Task: estimate the RPBE//r2SCAN+rVV10 result for the etch step (*O)SiF3 + CHF3(g) → *OCHF2 + SiF4(g) (CHF3 breaking the last Si-O back bond; once the site has reacted with 2 HF) on amorphous SiO2 with 4.1 OH per nm² (at the Si that starts bonded to F at 1.56, F at 1.57, F at 1.57 and O at 1.60 Å, whose 1.60 Å bond breaks, 1.45 nm² cell) (remark: not checked against measurements; a better way to the gas may need less; one patch of a glass that a learned potential made; one site of one small amorphous model; the surface is metastable, as it has a lower form).
Answer: desorption energy E<sub>des</sub> of the volatile product -0.38 eV

Q: What does RPBE//r2SCAN+rVV10 give for the etch step *RuO + *O → RuO2(g) (the Ru is an adatom, and takes O from the terrace) on Ru(10-10) with 9.8×10¹⁴ O/cm² on its terrace (0.92 nm² cell) (remark: not checked against measurements; a structure isn't fully relaxed; its electronic state is in doubt; r2SCAN+rVV10's magnetism here may be an artefact; the open-shell product is less sure)?
A: The desorption energy of the product molecule is 1.08 eV and the desorption energy of the gaseous product from its lowest adsorbed form found is 2.47 eV.

Q: What does RPBE//r2SCAN+rVV10 give for the etch step *AlF2 + *O + HF(g) + H2O(g) → *AlF2-F + *O-H + H2O(g), where F is shared with Al (HF splitting its H-F bond over AlF2 and O, with H2O as the proton's relay) on amorphous Al2O3 with 7.2 F per nm² (at a site with one Al that starts bonded to F at 1.65, F at 1.72, O at 1.79 and O at 1.82 Å, 1.11 nm² cell) (remark: not checked against measurements; a better way to the gas may need less; one patch of a glass that a learned potential made; one site of one small amorphous model; other bonds change too; the surface is metastable, as it has a lower form)?
A: The desorption energy E<sub>des</sub> of the volatile product is 0.16 eV.

Task: estimate the RPBE//r2SCAN+rVV10 result for the etch step (*N)2SiF2 + HF(g) + NH3(g) → (*N)SiF3 + *NH + NH3(g) (HF breaking the Si-N back bond, with NH3 as the proton's relay; once the site has reacted with 1 HF) on Si<sub>3</sub>N<sub>4</sub> (amorphous, surface NH<sub>2</sub>: 4.3 nm⁻², surface NH: 4.3 nm⁻²) (at the Si that starts bonded to F at 1.59, F at 1.60, N at 1.71 and N at 1.73 Å, whose 1.71 Å bond breaks, 1.16 nm² cell) (remark: not checked against measurements; a better way to the gas may need less; its edge-sharing tetrahedra may be unusually reactive; one patch of a glass that a learned potential made; one site of one small amorphous model; the surface is metastable, as it has a lower form).
Answer: desorption energy E<sub>des</sub> of the volatile product -0.03 eV

Q: What does HSE06-D3(BJ)//r2SCAN+rVV10 give for the etch step (*NH)(*O)SiF2 + HF(g) + H2O(g) → (*NH)SiF3 + *OH + H2O(g) (HF breaking the Si-O back bond, with H2O as the proton's relay; once the site has reacted with 1 HF) on NH<sub>2</sub>/OH/NH-terminated a-Si<sub>2</sub>N<sub>2</sub>O (1.7, 3.4 and 3.4 groups/nm², respectively) (at the Si that starts bonded to F at 1.58, F at 1.60, O at 1.62 and N at 1.68 Å, whose 1.62 Å bond breaks, 1.18 nm² cell) (remark: not checked against measurements; a better way to the gas may need less; its edge-sharing tetrahedra may be unusually reactive; one patch of a glass that a learned potential made; one site of one small amorphous model; the surface is metastable, as it has a lower form)?
A: The desorption energy E<sub>des</sub> of the volatile product is 0.45 eV.